First-principles data

DFT-r2SCAN gives CsLuSe2 [R-3m] an atomic volume of 31.4 Å3/atom.
DFT (LDA) predicts that a 2D sheet of ordered GaTe₀.₅Se₀.₅ (180°-twisted bilayer, Te-on-Ga stacking) (remark: doubtful) has an electron affinity (EA) of 4.77 eV.